Calculated properties

Within PET-OMat-S (machine-learned potential), monoclinic Ca3In2As4 (#12) is found to have a mean atomic volume of 28.7 A^3/atom.

The point defect V_Pt⁰ (site 4 of 7) in monoclinic Pt7PdGe2Si6 (#6) (32 atoms/cell) was studied in r2SCAN+SOC, where its near-Fermi-level density of states (DOS, window half-width ≈ 0.4 eV) equals 0.259 states/eV per atom.